Relaxed structures from a DFT study of these cases:
- the reaction Zr* + F* + HI(g) → ZrI* + HF(g) at the added Zr atom (originally bonded to 6 F) on β-ZrF4(100) with one added ZrF4 unit
- the reaction ZrI* + 3 F* → ZrF3I(g) at the added Zr atom (originally bonded to 6 F) on β-ZrF4(100) with one added ZrF4 unit
- the reaction Zr* + 4 F* → ZrF4(g) at the added Zr atom (originally bonded to 6 F) on β-ZrF4(100) with one added ZrF4 unit
- the reaction Zr* + 4 F* + HI(g) → ZrF3I(g) + HF(g) at the added Zr atom (originally bonded to 6 F) on β-ZrF4(100) with one added ZrF4 unit
- the etch reaction ZrF4(s) + HI(g) → ZrF3I(g) + HF(g) of bulk ZrF4 (C2/c)
- the reaction Zr* + F* + SiI4(g) → ZrI* + SiFI3(g) at the added Zr atom (originally bonded to 6 F) on β-ZrF4(100) with one added ZrF4 unit
- the reaction Zr* + 4 F* + SiI4(g) → ZrF3I(g) + SiFI3(g) at the added Zr atom (originally bonded to 6 F) on β-ZrF4(100) with one added ZrF4 unit
- the added Zr atom (originally bonded to 6 F) carrying 1 I (the surface has 1 F fewer) on β-ZrF4(100) with one added ZrF4 unit

They can include metastable forms and reference structures, such as a clean host or a free molecule. Learned potentials proposed many of the starting structures, and made any amorphous part.

A slab (F131IZr33), relaxed in r2SCAN+rVV10 with the first 54 atoms held:
165
Lattice="12.5928 0 0 3.1541 12.1914 0 0 0 35" pbc="T T F"
F 8.293 0.229 6.013
F 3.203 1.425 6
F 3.574 6.325 6.014
F 11.076 7.521 6
F 10.513 4.226 6.604
F 6.764 6.041 6.618
F 5.794 10.322 6.604
F 14.638 12.137 6.617
F 1.495 4.386 6.896
F 9.369 10.482 6.896
F 5.878 0.895 7.079
F 13.751 6.991 7.079
F 4.005 3.724 7.285
F 11.879 9.819 7.285
Zr 4.113 1.719 7.613
Zr 2.83 5.574 7.57
Zr 11.987 7.815 7.613
Zr 10.704 11.67 7.57
F 10.845 2.102 8.087
F 6.126 8.197 8.088
F 8.74 5.354 8.188
F 4.021 11.45 8.188
F 11.486 5.972 8.32
F 6.767 12.068 8.32
F 4.787 5.819 8.4
F 12.66 11.915 8.4
Zr 11.532 0.152 8.48
Zr 10.416 4.125 8.471
Zr 6.812 6.248 8.48
Zr 5.697 10.221 8.471
F 7.436 0.999 9.049
F 2.662 2.151 9
F 2.717 7.094 9.049
F 10.536 8.247 9.001
F 0.376 1.393 9.327
F 5.309 2.244 9.284
F 8.855 3.015 9.265
F 12.305 3.808 9.312
F 6.688 4.335 9.289
F 8.249 7.488 9.327
F 13.182 8.34 9.285
F 4.135 9.111 9.265
F 7.586 9.904 9.312
F 14.561 10.431 9.289
F 2.225 4.56 9.396
F 10.1 10.656 9.396
F 10.72 0.757 10.428
Zr 7.088 2.545 10.386
Zr 1.327 2.974 10.4
F 10.132 5.055 10.414
F 6.001 6.853 10.428
Zr 2.369 8.641 10.386
Zr 9.201 9.069 10.4
F 5.413 11.15 10.414
F 14.055 7.055 11.427
F 11.025 9.436 11.405
F 6.186 0.982 11.455
F 1.844 1.196 11.456
F 8.639 1.622 11.486
F 3.101 3.365 11.49
F 8.04 4.023 11.468
F 9.711 7.303 11.457
F 3.922 7.736 11.509
F 3.323 10.137 11.476
F 8.675 10.734 11.539
F 12.29 2.455 11.567
F 5.621 3.497 11.556
F 13.411 4.634 11.559
F 7.548 8.557 11.551
F 13.519 9.578 11.573
F 12.231 0.097 12.347
Zr 9.381 5.384 12.332
F 7.491 6.166 12.292
Zr 10.61 1.466 12.366
F 10.303 3.483 12.368
Zr 5.89 7.558 12.367
F 5.585 9.596 12.419
Zr 4.673 11.487 12.351
F 5.089 5.702 12.819
F 11.389 5.684 12.773
F 6.68 11.815 12.77
F 13.007 11.781 12.779
F 10.599 11.346 12.971
Zr 12.146 9.926 13.118
F 4.627 1.796 13.209
Zr 4.301 3.808 13.176
F 2.685 5.185 13.214
Zr 13.393 5.994 13.173
F 12.441 7.894 13.189
Zr 8.699 12.094 13.172
F 2.217 7.456 13.826
F 10.415 9.034 13.829
F 1.498 0.609 13.993
F 9.294 1.799 13.974
F 2.608 2.804 13.965
F 13.049 4.028 14.043
F 8.659 4.327 14.012
F 9.353 6.718 13.951
F 7.142 7.873 14.018
F 4.638 7.952 14.046
F 8.349 10.21 14.022
F 6.918 1.23 14.058
F 11.801 1.834 14.089
F 6.265 3.634 14.054
F 13.977 9.767 14.147
F 3.874 10.407 14.069
Zr 0.977 2.309 15.132
F 4.179 4.433 15.131
F 12.867 6.263 15.11
Zr 8.884 8.404 15.083
Zr 3.046 8.798 15.107
F 11.852 10.848 15.072
F 4.925 0.22 15.167
Zr 7.853 2.757 15.151
F 10.744 7.66 15.809
F 9.625 3.141 16.134
F 3.518 6.908 16.063
F 7.233 9.193 16.092
F 2.685 1.433 16.199
F 1.921 3.803 16.242
F 14.029 8.206 16.219
F 0.241 0.688 16.262
F 8.271 0.924 16.25
F 6.13 2.304 16.319
F 9.698 9.971 16.25
F 7.501 4.391 16.429
F 15.035 10.433 16.415
F 12.164 3.069 16.492
F 8.347 6.967 16.471
F 4.605 9.154 16.489
Zr 11.18 11.183 17.008
Zr 4.551 1.195 17.064
Zr 3.353 5.11 17.05
F 5.429 5.486 17.135
Zr 12.373 7.235 17.129
F 12.143 9.41 17.085
F 6.843 11.486 17.219
F 11.463 5.411 17.276
F 14.07 5.918 17.352
F 6.298 0.004 17.492
F 4.064 3.175 17.476
F 13.073 11.762 17.665
Zr 6.116 9.693 17.841
Zr 15.162 11.81 17.899
Zr 10.712 3.5 17.987
Zr 7.312 5.813 17.978
F 6.228 7.619 17.996
F 4.499 11.186 18.038
F 9.187 4.949 18.248
F 10.597 7.724 18.252
F 8.093 9.517 18.425
F 11.724 1.518 18.452
F 9.303 2.371 18.629
F 13.084 7.697 18.817
F 4.381 1.077 18.934
F 3.508 5.38 18.902
F 10.655 10.357 18.874
F 6.694 4.795 19.422
F 8.284 7.118 19.394
F 11.63 3.98 19.562
F 14.92 10.972 19.559
F 5.725 9.584 19.677
Zr 9.567 8.718 19.774
F 8.707 9.906 20.959
I 11.068 7.52 21.685

A slab (F131IZr33), relaxed in r2SCAN+rVV10 with the first 54 atoms held:
165
Lattice="12.5928 0 0 3.1541 12.1914 0 0 0 35" pbc="T T F"
F 8.293 0.229 6.013
F 3.203 1.425 6
F 3.574 6.325 6.014
F 11.076 7.521 6
F 10.513 4.226 6.604
F 6.764 6.041 6.618
F 5.794 10.322 6.604
F 14.638 12.137 6.617
F 1.495 4.386 6.896
F 9.369 10.482 6.896
F 5.878 0.895 7.079
F 13.751 6.991 7.079
F 4.005 3.724 7.285
F 11.879 9.819 7.285
Zr 4.113 1.719 7.613
Zr 2.83 5.574 7.57
Zr 11.987 7.815 7.613
Zr 10.704 11.67 7.57
F 10.845 2.102 8.087
F 6.126 8.197 8.088
F 8.74 5.354 8.188
F 4.021 11.45 8.188
F 11.486 5.972 8.32
F 6.767 12.068 8.32
F 4.787 5.819 8.4
F 12.66 11.915 8.4
Zr 11.532 0.152 8.48
Zr 10.416 4.125 8.471
Zr 6.812 6.248 8.48
Zr 5.697 10.221 8.471
F 7.436 0.999 9.049
F 2.662 2.151 9
F 2.717 7.094 9.049
F 10.536 8.247 9.001
F 0.376 1.393 9.327
F 5.309 2.244 9.284
F 8.855 3.015 9.265
F 12.305 3.808 9.312
F 6.688 4.335 9.289
F 8.249 7.488 9.327
F 13.182 8.34 9.285
F 4.135 9.111 9.265
F 7.586 9.904 9.312
F 14.561 10.431 9.289
F 2.225 4.56 9.396
F 10.1 10.656 9.396
F 10.72 0.757 10.428
Zr 7.088 2.545 10.386
Zr 1.327 2.974 10.4
F 10.132 5.055 10.414
F 6.001 6.853 10.428
Zr 2.369 8.641 10.386
Zr 9.201 9.069 10.4
F 5.413 11.15 10.414
F 14.055 7.054 11.426
F 11.025 9.435 11.405
F 6.186 0.982 11.455
F 1.844 1.196 11.456
F 8.64 1.622 11.486
F 3.101 3.365 11.49
F 8.04 4.022 11.468
F 9.711 7.303 11.458
F 3.922 7.736 11.509
F 7.548 8.557 11.55
F 3.324 10.137 11.476
F 8.675 10.734 11.539
F 12.29 2.455 11.566
F 5.621 3.497 11.556
F 13.412 4.634 11.559
F 13.519 9.577 11.573
F 12.231 0.097 12.346
Zr 9.381 5.384 12.332
F 7.491 6.166 12.292
Zr 10.609 1.465 12.366
F 10.303 3.482 12.369
Zr 5.89 7.558 12.367
F 5.585 9.597 12.42
Zr 4.673 11.488 12.351
F 5.089 5.702 12.82
F 11.39 5.684 12.773
F 6.68 11.815 12.769
F 13.007 11.781 12.779
F 10.599 11.346 12.969
Zr 12.145 9.926 13.119
F 4.628 1.796 13.207
Zr 4.301 3.808 13.176
F 2.685 5.185 13.215
Zr 13.393 5.994 13.173
F 12.441 7.893 13.19
Zr 8.699 12.094 13.172
F 2.218 7.457 13.825
F 10.414 9.033 13.829
F 1.497 0.609 13.993
F 9.293 1.799 13.975
F 2.608 2.803 13.964
F 13.048 4.027 14.042
F 8.659 4.325 14.013
F 9.353 6.717 13.952
F 7.144 7.875 14.018
F 4.64 7.952 14.046
F 8.351 10.212 14.024
F 6.917 1.227 14.061
F 11.801 1.834 14.089
F 6.266 3.632 14.054
F 13.976 9.767 14.148
F 3.873 10.406 14.069
Zr 0.977 2.309 15.133
F 4.18 4.431 15.132
F 12.87 6.263 15.11
Zr 8.884 8.403 15.084
Zr 3.047 8.798 15.107
F 11.85 10.85 15.07
F 4.92 0.222 15.166
Zr 7.853 2.756 15.152
F 10.745 7.657 15.809
F 9.625 3.14 16.136
F 3.518 6.907 16.062
F 7.234 9.192 16.093
F 2.682 1.434 16.201
F 1.92 3.805 16.241
F 14.032 8.204 16.221
F 0.239 0.688 16.261
F 8.272 0.924 16.253
F 6.13 2.303 16.32
F 9.699 9.968 16.251
F 7.501 4.391 16.429
F 15.035 10.432 16.415
F 12.164 3.069 16.493
F 8.348 6.966 16.472
F 4.606 9.153 16.489
Zr 11.18 11.182 17.009
Zr 4.55 1.195 17.065
Zr 3.352 5.11 17.05
F 5.429 5.485 17.134
Zr 12.374 7.236 17.129
F 12.145 9.41 17.079
F 6.843 11.485 17.219
F 11.464 5.412 17.278
F 14.071 5.919 17.355
F 6.297 0.002 17.489
F 4.062 3.175 17.477
F 13.074 11.761 17.666
Zr 6.116 9.692 17.842
Zr 15.162 11.81 17.9
Zr 10.712 3.501 17.988
Zr 7.311 5.812 17.979
F 6.227 7.618 17.996
F 4.498 11.186 18.037
F 9.187 4.949 18.248
F 10.597 7.728 18.251
F 8.091 9.515 18.427
F 11.725 1.517 18.453
F 9.305 2.373 18.632
F 13.082 7.7 18.819
F 4.38 1.076 18.934
F 3.51 5.381 18.903
F 10.659 10.358 18.872
F 6.694 4.793 19.423
F 8.282 7.119 19.393
F 11.631 3.979 19.563
F 14.922 10.974 19.561
F 5.724 9.584 19.678
Zr 9.568 8.716 19.775
F 8.724 9.92 20.955
I 11.045 7.494 21.689

A slab (F131IZr33), relaxed in r2SCAN+rVV10 with the first 54 atoms held:
165
Lattice="12.5928 0 0 3.1541 12.1914 0 0 0 35" pbc="T T F"
F 8.293 0.229 6.013
F 3.203 1.425 6
F 3.574 6.325 6.014
F 11.076 7.521 6
F 10.513 4.226 6.604
F 6.764 6.041 6.618
F 5.794 10.322 6.604
F 14.638 12.137 6.617
F 1.495 4.386 6.896
F 9.369 10.482 6.896
F 5.878 0.895 7.079
F 13.751 6.991 7.079
F 4.005 3.724 7.285
F 11.879 9.819 7.285
Zr 4.113 1.719 7.613
Zr 2.83 5.574 7.57
Zr 11.987 7.815 7.613
Zr 10.704 11.67 7.57
F 10.845 2.102 8.087
F 6.126 8.197 8.088
F 8.74 5.354 8.188
F 4.021 11.45 8.188
F 11.486 5.972 8.32
F 6.767 12.068 8.32
F 4.787 5.819 8.4
F 12.66 11.915 8.4
Zr 11.532 0.152 8.48
Zr 10.416 4.125 8.471
Zr 6.812 6.248 8.48
Zr 5.697 10.221 8.471
F 7.436 0.999 9.049
F 2.662 2.151 9
F 2.717 7.094 9.049
F 10.536 8.247 9.001
F 0.376 1.393 9.327
F 5.309 2.244 9.284
F 8.855 3.015 9.265
F 12.305 3.808 9.312
F 6.688 4.335 9.289
F 8.249 7.488 9.327
F 13.182 8.34 9.285
F 4.135 9.111 9.265
F 7.586 9.904 9.312
F 14.561 10.431 9.289
F 2.225 4.56 9.396
F 10.1 10.656 9.396
F 10.72 0.757 10.428
Zr 7.088 2.545 10.386
Zr 1.327 2.974 10.4
F 10.132 5.055 10.414
F 6.001 6.853 10.428
Zr 2.369 8.641 10.386
Zr 9.201 9.069 10.4
F 5.413 11.15 10.414
F 14.062 7.064 11.443
F 11.013 9.441 11.423
F 6.196 0.972 11.453
F 1.841 1.191 11.456
F 8.64 1.628 11.482
F 3.097 3.355 11.487
F 5.617 3.496 11.546
F 8.037 4.034 11.462
F 9.713 7.304 11.455
F 3.925 7.74 11.513
F 3.318 10.138 11.479
F 8.678 10.733 11.547
F 12.292 2.452 11.567
F 13.406 4.636 11.556
F 7.552 8.556 11.555
F 13.509 9.582 11.558
Zr 9.385 5.392 12.328
F 7.491 6.176 12.315
F 12.228 0.094 12.355
Zr 10.611 1.468 12.36
F 10.306 3.488 12.363
Zr 5.893 7.558 12.376
F 5.582 9.589 12.411
Zr 4.669 11.482 12.351
F 5.083 5.702 12.805
F 11.389 5.69 12.771
F 6.676 11.797 12.774
F 13 11.784 12.767
F 10.597 11.337 13.021
Zr 12.161 9.923 13.123
F 4.615 1.792 13.176
Zr 4.294 3.81 13.165
F 2.679 5.177 13.187
Zr 13.39 5.992 13.188
F 12.455 7.897 13.2
Zr 8.691 12.09 13.17
F 2.219 7.427 13.873
F 10.439 9.026 13.865
F 1.501 0.617 13.985
F 6.896 1.24 14.04
F 9.285 1.805 13.954
F 2.624 2.801 13.991
F 6.244 3.641 14.034
F 13.053 4.014 14.032
F 8.652 4.333 13.99
F 9.364 6.726 13.961
F 7.147 7.904 14.042
F 11.793 1.836 14.086
F 4.637 7.938 14.058
F 14.035 9.766 14.109
F 8.366 10.212 14.052
F 3.908 10.401 14.082
Zr 0.972 2.302 15.125
Zr 7.841 2.766 15.114
F 4.148 4.473 15.114
F 12.845 6.241 15.116
Zr 8.902 8.404 15.112
Zr 3.053 8.8 15.127
F 11.944 10.798 15.076
F 4.877 0.236 15.153
F 10.742 7.664 15.867
F 9.598 3.158 16.12
F 3.482 6.957 16.121
F 0.228 0.677 16.227
F 8.268 0.953 16.191
F 2.658 1.414 16.234
F 13.95 8.241 16.212
F 7.315 9.2 16.181
F 6.118 2.312 16.296
F 1.891 3.807 16.251
F 7.457 4.409 16.337
F 9.752 9.987 16.28
F 15.111 10.389 16.44
F 12.143 3.061 16.477
F 8.341 6.931 16.469
F 4.68 9.158 16.488
Zr 3.322 5.115 17.041
Zr 11.222 11.248 16.98
Zr 4.548 1.202 17.058
F 5.385 5.516 17.07
Zr 12.345 7.251 17.188
F 12.089 9.439 17.228
F 11.451 5.419 17.312
F 6.893 11.471 17.313
F 6.3 0.009 17.405
F 4.05 3.184 17.444
F 14.051 5.945 17.369
F 13.193 11.85 17.406
Zr 7.263 5.741 17.928
Zr 6.145 9.665 17.9
Zr 15.205 11.82 17.896
Zr 10.705 3.469 17.974
F 6.249 7.586 18.011
F 4.533 11.194 18.07
F 9.141 4.861 18.197
F 10.513 7.735 18.336
F 11.818 1.527 18.478
F 9.347 2.261 18.584
F 8.087 9.437 18.629
F 4.47 1.127 18.936
F 3.506 5.361 18.894
F 12.996 7.638 18.914
F 6.612 4.555 19.229
F 8.186 6.865 19.466
F 14.816 10.94 19.509
F 11.544 3.985 19.58
F 5.615 9.508 19.696
I 11.053 10.926 19.898
Zr 9.451 8.411 20.014
F 10.592 7.438 21.143
F 8.369 9.163 21.366
